PBEsol predicts that a neutral Cr interstitial in AgCrTiS4 in P2/m (28-atom cell) (remark: doubtful: the moment doesn't fit the electron count, so bands are partly filled on this k-mesh) has a net spin magnetization integrated over the cell of 14.18 μ_B and a maximum site-projected spin moment of 3.190 μ_B.